DFT results

We ran PBEsol + Boltzmann transport with a constant mean free path on zirconium copper silicide (Zr3Cu4Si6) (I4/mmm, no. 139) (crystal structure from r2SCAN) (remark: the same calculation in r2SCAN missed its lab check; so anisotropic that a polycrystal's value can lie far from the mean) and found that its low-field Hall coefficient R0 for H ∥ a at T = 295 K is 2.11 ×10⁻¹⁰ m³/C, its low-field ordinary RH (295 K, H ∥ c) is 1.81 ×10⁻¹⁰ m³/C and its ordinary ⟨RH⟩ (295 K, B → 0, orientation average) is 2.01 ×10⁻¹⁰ m³/C.

We ran LAK + Boltzmann transport with a constant relaxation time on Cs-I (crystal structure from r2SCAN) (remark: the same calculation in r2SCAN missed its lab check on Hall coefficients for a constant mean free path) and found that its ordinary low-field Hall coefficient RH at 295 K (negative for electrons) is -7.36 ×10⁻¹⁰ m³/C.

When lanthanum boride (LaB6) (Pm-3m, no. 221) (crystal structure from r2SCAN) is calculated with HSE06 + Boltzmann transport with a constant mean free path (remark: the same calculation in r2SCAN missed its lab check), the ordinary low-field Hall coefficient RH at 295 K (negative for electrons) is -4.33 ×10⁻¹⁰ m³/C.

When BaAg intermetallic (Pnma, no. 62) (r2SCAN-relaxed structure, b < c < a) is calculated with r2SCAN + Boltzmann transport with a constant mean free path (remark: this method missed its lab check; the mean Hall coefficient's sign depends on the scattering that is assumed; the bands' parts of the mean Hall coefficient nearly cancel, so unequal scattering could change even its sign), the low-field Hall coefficient R0 for H ∥ a at T = 295 K is -0.077 ×10⁻¹⁰ m³/C, the ordinary Hall coefficient for B ∥ b and ωcτ ≪ 1 at 295 K (RH < 0 for electrons) is -6.11 ×10⁻¹⁰ m³/C, the low-field ordinary RH (295 K, H ∥ c) is 0.189 ×10⁻¹⁰ m³/C and the ordinary ⟨RH⟩ (295 K, B → 0, orientation average) is -2.00 ×10⁻¹⁰ m³/C.

We ran PBEsol + Boltzmann transport with a constant mean free path on Ba5Pb3 (I4/mcm) (r2SCAN structure) (remark: the same calculation in r2SCAN missed its lab check; the structure isn't fully relaxed; so anisotropic that a polycrystal's value can lie far from the mean) and found that its low-field Hall coefficient R0 for H ∥ a at T = 295 K is -66.5 ×10⁻¹⁰ m³/C, its low-field ordinary RH (295 K, H ∥ c) is 66.9 ×10⁻¹⁰ m³/C and its ordinary ⟨RH⟩ (295 K, B → 0, orientation average) is -22.0 ×10⁻¹⁰ m³/C.

We ran r2SCAN + Boltzmann transport with electron-phonon scattering on HgIn intermetallic (R-3m, no. 166) (remark: this method missed its lab check on Hall coefficients for a constant mean free path) and found that its low-field Hall coefficient R0 for H ∥ a at T = 295 K is -0.879 ×10⁻¹⁰ m³/C, its low-field ordinary RH (295 K, H ∥ c) is -0.436 ×10⁻¹⁰ m³/C, its ordinary ⟨RH⟩ (295 K, B → 0, orientation average) is -0.731 ×10⁻¹⁰ m³/C and its phonon-limited μH at 295 K (from directional averages) is 4.6 cm²/Vs.

We ran PBEsol + Boltzmann transport with a constant mean free path on zirconium vanadium phosphide (ZrVP) (Pnma, no. 62) (r²SCAN geometry, b < a < c setting) (remark: the same calculation in r2SCAN missed its lab check; the mean Hall coefficient's sign depends on the scattering that is assumed) and found that its low-field Hall coefficient R0 for H ∥ a at T = 295 K is 1.66 ×10⁻¹⁰ m³/C, its ordinary Hall coefficient for B ∥ b and ωcτ ≪ 1 at 295 K (RH < 0 for electrons) is 1.83 ×10⁻¹⁰ m³/C, its low-field ordinary RH (295 K, H ∥ c) is -4.56 ×10⁻¹⁰ m³/C and its ordinary ⟨RH⟩ (295 K, B → 0, orientation average) is -0.358 ×10⁻¹⁰ m³/C.

When alpha-MoSi2 (crystal structure from r2SCAN) is calculated with r2SCAN + Boltzmann transport with a constant relaxation time (remark: this method missed its lab check on Hall coefficients for a constant mean free path), the low-field Hall coefficient R0 for H ∥ a at T = 295 K is -7.88 ×10⁻¹⁰ m³/C, the low-field ordinary RH (295 K, H ∥ c) is 54.7 ×10⁻¹⁰ m³/C and the ordinary ⟨RH⟩ (295 K, B → 0, orientation average) is 13.0 ×10⁻¹⁰ m³/C.